First-principles data

PBEsol on HSE06 geometries gives a pair made of a Zr dopant on an In site and an O self-interstitial (Zr_In–Oᵢ) in bixbyite In₂O₃ (charge 0, spin 1/2, on the In site with 6 O at a mean 2.19 Å, about C1 symmetry, nucleus: In with 6 O at 2.10 to 2.23 Å, 2.1 Å from the atom with the most spin) (remark: this charge is never the stable one; the isotropic part lacks core polarization) an A_iso(¹¹⁵In) of -49.6 MHz and an anisotropic ¹¹⁵In hyperfine interaction constant b (A∥ = a + 2b) of -0.83 MHz. DD-PBE0 on HSE06 geometries gives Se on P's site next to a vacancy of In in zinc-blende InP (space group F-43m) (charge -1, spin 1/2, about Cs symmetry, nucleus: In with 4 P at 2.53 to 2.60 Å, 6.39 Å from the atom with the most spin, mean of 2 alike) (remark: the isotropic part lacks core polarization) an A_iso(¹¹⁵In) of 28.9 MHz and an anisotropic ¹¹⁵In hyperfine interaction constant b (A∥ = a + 2b) of 4.18 MHz. DD-PBE0 on HSE06 geometries gives a pair made of an In dopant on a Hf site and a Li interstitial defect (In_Hf–Liᵢ) in monoclinic HfO₂ (space group No. 14) (charge -1, spin 1/2, about C1 symmetry, nucleus: In with 7 O at 2.14 to 2.42 Å and 1 Li at 2.42 Å, part of the defect, 4.95 Å from the atom with the most spin) (remark: this charge is never the stable one; the isotropic part lacks core polarization) an A_iso(¹¹⁵In) of 13.4 MHz and an anisotropic ¹¹⁵In hyperfine interaction constant b (A∥ = a + 2b) of 0.08 MHz. HSE06 predicts that Re on Ga's site in InGaZnO4 (space group P2/m) (Ga and Zn ordered in rows, charge +2, spin 1, about Cs symmetry, nucleus: In with 6 O at 2.15 to 2.31 Å, 3.69 Å from the atom with the most spin) (remark: the isotropic part lacks core polarization) has an A_iso(¹¹⁵In) of 22.8 MHz and an anisotropic ¹¹⁵In hyperfine interaction constant b (A∥ = a + 2b) of 1.95 MHz.